{"compound": "CrZr4O8", "space_group": "P2_12_12", "method": "r2SCAN", "decomposition energy ΔE_d (compound minus competing phases) [meV atom⁻¹]": 109, "DOS(E_F) [per eV per atom]": 0.07}
{"compound": "La2BeGeSiB(10-10) surface", "space_group": "P6_3mc", "method": "PBEsol", "workfunction [eV]": 2.66}